| crystal | space group | method | result |
|---|---|---|---|
| PdSeF6 | R-3, No. 148 | r2SCAN meta-GGA | EFG tensor eigenvalue V_zz for Se -0.48 ×10²¹ V/m²; quadrupole asymmetry parameter for selenium 0.56; EFG tensor eigenvalue V_zz for F 17.0 ×10²¹ V/m²; quadrupole asymmetry parameter for fluorine 0.24 |
| Ca2RhGa12 | P4/mmm, No. 123 | r2SCAN meta-GGA | EFG tensor eigenvalue V_zz for Ca 1.05 ×10²¹ V/m²; quadrupole asymmetry parameter for calcium 0.00; magnitude of e²qQ/h at the Ca site 1.04 MHz; highest pure quadrupole resonance frequency of calcium 0.222 MHz |
| Sc2Zn3In | Fmmm, No. 69 | r2SCAN meta-GGA | EFG tensor eigenvalue V_zz for In 12.1 ×10²¹ V/m²; quadrupole asymmetry parameter for indium 0.01; magnitude of e²qQ/h at the In site 225 MHz; highest pure quadrupole resonance frequency of indium 37.5 MHz |
| CsK2Na3I6 | C2/m, No. 12 | r²SCAN+rVV10 | EFG tensor eigenvalue V_zz for Cs -4.32 ×10²¹ V/m²; quadrupole asymmetry parameter for cesium 0.69; magnitude of e²qQ/h at the Cs site 0.358 MHz; highest pure quadrupole resonance frequency of cesium 0.073 MHz; EFG tensor eigenvalue V_zz for K -0.70 ×10²¹ V/m²; quadrupole asymmetry parameter for potassium 0.29 |